Calculations on a free-standing (-111) slab of monoclinic (P21/c) HfO₂ with 6 cation layers (bare slab, 1 Ba_Hf + 1 V_O per 44 Å² cell, Ba in the middle layers) with r2SCAN+rVV10 (remark: not checked against measurements) yield an average effective coordination number (ECN) of barium atoms of 6.7, an average bond length around barium of 2.577 Å, an average Bader charge of Ba of 1.55 e, a smallest separation between barium and a vacant oxygen site of 1.37 Å and an average change in bond vectors far from the dopants of 0.02 Å.